Computed values

ordered Mg$_{0.5}$Cd$_{0.5}$O (space group R$\bar{3}$m, #166); HSE06; calculated band gap: 2.93 eV
Th$_{2}$CH$_{3}$ (space group R$\bar{3}$m, #166); r2SCAN; net magnetic moment: 0.00 μB/atom
jadeite-type NaAlGe2O6 (space group C2/c); r2SCAN; volume: 11.1 Å³/atom
MgPd3H (space group Pm-3m); r2SCAN; phonon-limited resistivity at 300 K along the best direction in r2SCAN: 29.09 μΩ cm; ratio of the highest to the lowest resistivity by direction in r2SCAN: 1; phonon-limited resistivity at 77 K by Ziman's formula in r2SCAN: 2.81 μΩ cm; rise of the phonon-limited resistivity with temperature at 300 K in r2SCAN: 0.451 % per K; Drude lifetime of the electrons at 300 K in r2SCAN: 5.9 fs; plasma energy in r2SCAN: 5.32 eV
Ti4N3 (space group R-3m); phonons alone in PBEsol, at 300 K; mean free path of electrons at 300 K: 3.2 nm
RbLi2Sb (space group Pmmn, orthorhombic); r2SCAN; net magnetic moment: 0.00 μB/atom
KCd4V3O12 (space group C2/c); r²SCAN+rVV10; density: 5.03 g/cm³; energy above competing phases: -7 meV/atom; cohesive energy: 4.90 eV/atom; vs expt.: KCd4V3O12 (distorted scheelite type, Cc): density 4.95 g/cm³ (single crystal)
GeCl$_{3}$ (space group R$\bar{3}$, #148); rev-vdW-DF2; density: 2.44 g/cm³; energy above competing phases: 31 meV/atom